Simulation summary

| Crystal | Space group | System | Theory | Remark | Result | expt. |
|---|---|---|---|---|---|---|
| intermetallic ZrRhPdNi | No. 47 | - | DFT (r2SCAN) | - | density of states within about 0.4 eV of the Fermi level 0.591 states/eV per atom; spin polarisation near the Fermi level -38.04 %; largest spin moment on one atom 0.413 μB | - |
| Hf$_{3}$Zr$_{2}$CN$_{4}$ | No. 107 | - | r2SCAN+SOC | - | density of states within about 0.4 eV of the Fermi level 0.262 states/eV per atom | - |
| strontium zirconium trioxide (010) | No. 15 | 10.0 Å film | DFT-PBEsol | - | surface energy 1.17 J/m2 | - |
| MgIrP (magnesium iridium phosphide) | No. 62 | (100) facet, 9.5 Å film | DFT-PBEsol | - | surface energy 1.43 J/m2 | - |
| Hf$_{4}$NbC$_{5}$ (hafnium niobium carbide) | No. 12 | Ti on the Hf site (site 1 of 2), 1 in 12 | hybrid DFT (HSE06) | - | density of states within about 0.4 eV of the Fermi level 0.161 states/eV per atom | - |
| intermetallic Mg$_{4}$Au$_{3}$Cu | No. 166 | Pd on the Au site (14-fold site), 1 in 12 | PET-OMat-S (machine-learned potential) | - | substitution energy -0.23 eV | - |
| intermetallic NbW$_{7}$ | No. 123 | Ti on the W site (site 4 of 4), 1 in 28 | SevenNet-l3i5 (machine-learned potential) | - | substitution energy -0.41 eV | - |
| HfZr$_{3}$STe$_{7}$ | No. 156 | neutral Zr antisite on the Te site (site 4 of 7), 48-atom cell | HISS | - | density of states within about 0.4 eV of the Fermi level 0.232 states/eV per atom | - |
| AgAlSe2 | P42/m | (101) surface, 4.3 Å film | HSEsol | - | ionization potential 6.29 eV | - |
| germanium(II) telluride | No. 69 | - | optB88-vdW | - | density of states within about 0.4 eV of the Fermi level 0.279 states/eV per atom | - |
| intermetallic Pt$_{5}$Zn$_{2}$Al (100) | No. 55 | 13.5 Å film | r2SCAN+SOC | - | density of states within about 0.2 eV of the Fermi level 0.450 states/eV per atom | - |
| α-caesium perrhenate (001) | No. 141 | 7.3 Å film | DFT (r2SCAN) | - | ionization potential 7.60 eV | - |
| intermetallic YScPd | No. 157 | - | DFT (r2SCAN) | - | lattice constant a 7.082 Å; lattice constant c 4.776 Å | - |
| CaGeO3 | R-3 | (11-20) surface, 10.3 Å film | DFT (r2SCAN) | - | mean distance to the nearest neighbour 1.938 Å; distance between the film's outermost nuclei 9.741 Å; shortest distance between two atoms 1.759 Å | - |
| niobium(II) sulfide | No. 164 | I on the S site, 1 in 18 | MACE-MPA-0 (machine-learned potential) | - | substitution energy 2.92 eV | - |
| Hg$_{3}$SeTe$_{2}$ (100) | No. 119 | 4.5 Å film | HSE03 | - | theoretical smallest direct gap 1.559 eV | - |
| Ti$_{3}$WGeSi$_{7}$ | No. 3 | - | DFT (r2SCAN) | - | lattice constant a 4.760 Å; lattice constant b 8.261 Å; lattice constant c 4.881 Å | - |
| HfMn$_{2}$P$_{2}$ (hafnium manganese phosphide) | No. 139 | - | PBEsol+DMFT | - | theoretical band gap 0.00 eV | - |
| TaW$_{2}$CN$_{2}$ | No. 156 | - | DFT-PBEsol | - | density of states within about 0.4 eV of the Fermi level 0.300 states/eV per atom | - |
| TiSn$_{3}$S$_{3}$Se$_{5}$ | No. 6 | - | r2SCAN+D3(BJ) | - | formation energy -0.68 eV/atom | - |
| B2 CoFe | Pm-3m | - | DFT-PBEsol | - | density of states within about 0.4 eV of the Fermi level 0.899 states/eV per atom; spin polarisation near the Fermi level -66.46 %; largest spin moment on one atom 2.701 μB | ordered moment = 3.05 μB (ordered CsCl type, for Fe, approximate) |
| Nb2Mn3Ge | R-3m | - | DFT-PBEsol | - | elastic constant C13 148.0 GPa; elastic constant C33 397.1 GPa; elastic constant C44 101.5 GPa; largest spin moment on one atom 1.085 μB; Poisson's ratio (Hill average) 0.309 | - |
| TiSi2 | P3212 | Zn substituting for Ti, 1 in 9 | DFT-PBEsol | doubtful: the average over energy may be far from the value at the Fermi level itself, and can even change the other way | density of states within about 0.4 eV of the Fermi level 0.395 states/eV per atom | - |
| SrCuO$_{2}$ (strontium copper oxide) | No. 63 | As on the O site (3-fold site), 1 in 16 | hybrid DFT (HSE06) | - | density of states within about 0.4 eV of the Fermi level 0.164 states/eV per atom | - |